Crystal & Space group & Functional & Elastic shear modulus [GPa] & Young's modulus [GPa] \\
\hline
Ca$_3$Ba$_2$Si$_2$N$_6$ & C2/m & r2SCAN & 26 & 72 \\
InZn$_5$Te$_6$ & R3m & r2SCAN & 20 & 53 \\
InB$_3$P$_4$ & I$\bar{4}$2m & r2SCAN & 99 & 236 \\
Sc5N4 & R-3m & r2SCAN & 89 & 223 \\
NiGeSi$_2$P$_4$ & I$\bar{4}$2m & r2SCAN & 65 & 163 \\
Pt$_2$IrNi$_9$ & C2/m & r2SCAN & 101 & 264 \\
TaKN$_2$ & I$\bar{4}$2d & r2SCAN & 30 & 76 \\
Li$_4$NaK$_{27}$Si$_{32}$ & R3 & r2SCAN & 10 & 25 \\
Ta$_3$CdS$_6$ & P6$_3$22 & r2SCAN & 37 & 94 \\
Zr$_8$C$_3$N$_2$ & C2/m & r2SCAN & 97 & 243 \\
C15 Al$_2$Y & - & r2SCAN & 69 & 163 \\
Zn5S3F4 & C2221 & r2SCAN+rVV10 & 30 & 80 \\